Mo3S4Te2, neutral point defect V_S (site 3 of 4) in a sheet, 27-atom host supercell, chemical potentials taken from the elemental phases | PBEsol | defect formation energy: 3.22 eV
GaAlB2N4 [P3m1], neutral Al-on-B antisite (4-fold site), 32-atom cell, from the pure elements | MACE-MPA-0 (machine-learned potential) | defect formation energy: -0.80 eV
MoPAs [Cm], neutral Mo interstitial, 36-atom cell, from the pure elements | PBEsol | defect formation energy: 3.08 eV
hexagonal close-packed Ru, neutral point defect V_Ru, 36-atom host supercell, chemical potentials taken from the elemental phases | EAM (force field) | defect formation energy: 2.18 eV